| Formula | Space group | Functional | Computed least direct gap [eV] | Density [g/cm³] | Energy above competing phases [meV/atom] |
|---|---|---|---|---|---|
| SnNbO3F | Cc | HSE06 | 3.29 | 5.18 | 24 |